Computed values

crystal  space group  system  theory  remark  isotropic hyperfine constant a_iso of vanadium-51 [MHz]  b(⁵¹V) (A_∥ = a + 2b) [MHz]
4H-SiC  P6₃mc, No. 186  pair made of B incorporated on the Si sublattice and vanadium incorporated on the Si sublattice, 4H polytype, charge -1, spin 1/2, on the hexagonal site of Si and the quasi-cubic site of Si, about C1 symmetry, nucleus: V with 4 C at 1.95 to 2.02 Å, part of the defect and with the most spin  r2SCAN on HSE06 geometries  transition-metal guests' couplings missed their lab check; the orbital term is left out, and may be large  -11.6  -75.8
Ge  -  vanadium on a lattice site, at the measured lattice, charge -1, spin 1, about Td symmetry, nucleus: V with 4 Ge at 2.46 to 2.47 Å, part of the defect and with the most spin  r2SCAN on HSE06 geometries  transition-metal guests' couplings missed their lab check; the orbital term is left out, and may be large  46.7  0.00